{"formula": "CN₂TaW₂", "sg": "Cm", "xc": "HSE06", "volume [Å³ per atom]": 10.3}